Computed values

Q: What does hybrid DFT (HSE06) give for the (010) facet of AcBr2I [Cmcm] (slab thickness = 12.2 Å)?
A: The computed energy band gap is 4.00 eV.

Task: estimate the DFT (PBEsol) result for SrPd2ZnAl [I-4m2].
Answer: elastic stiffness c33 114.6 GPa, elastic stiffness c44 30.32 GPa, Poisson's ratio from the Hill-averaged bulk and shear moduli 0.375, vL (polycrystal) 4.069 km/s, transverse sound velocity vt of the polycrystalline aggregate 1.821 km/s and Debye temperature from elastic constants 227.3 K

Q: What does DFT (r2SCAN) give for neutral antisite Mg on the Ge sublattice in Sr2Mg2SiGe [P4mm] (relative to the pure elements, supercell of 24 atoms)?
A: The E_f is 2.89 eV.

Task: estimate the DFT (PBEsol) result for the (10-10) surface of Cd6S2Se3Te [P31m] (12.9 Å film).
Answer: electron affinity 4.36 eV

Task: estimate the DFT (r2SCAN) result for Ga at the Ge position in HfCoGe [P4/nmm] (1/8 substitution).
Answer: electronic density of states near the Fermi level (within about 0.4 eV) 0.616 states/eV per atom

Task: estimate the hybrid DFT (HSE06) result for the (10-10) facet of Sc3RhGa3Si2 [P-62m] (slab thickness = 17.0 Å).
Answer: electronic density of states near the Fermi level (within about 0.2 eV) 0.258 states/eV per atom

Task: estimate the DFT (r2SCAN) result for the (100) facet of WCo3 [Pmmn] (slab thickness = 4.0 Å).
Answer: surface energy σ 2.71 J/m²

Q: What does DFT (PBEsol) give for Te substituting for As in In4N2AsSb [Pmm2] (1 in 4)?
A: The energy of substitution is 0.04 eV.

Q: What does vdW-DF-cx give for a sheet of Pb5S2I6 [C2/m] (2 layers)?
A: The electron affinity is 4.04 eV.

Q: What does hybrid DFT (HSE06) give for a neutral native Ni interstitial in Sc4RhNi2 [R-3m] (28-atom supercell)?
A: The electronic density of states near the Fermi level (within about 0.4 eV) is 0.439 states/eV per atom.

Task: estimate the HSE06+D3(BJ) result for CuAg3N4C4O4 [P-1].
Answer: 50th-percentile optical transition energy 6.549 eV

Task: estimate the HSEsol result for the (100) facet of Fe2PdNi [I4/mmm] (slab thickness = 9.0 Å) (remark: doubtful: the cells may be in different spin or electronic states, so their differences needn't come from the stated change).
Answer: magnetization M 1.90 μB per atom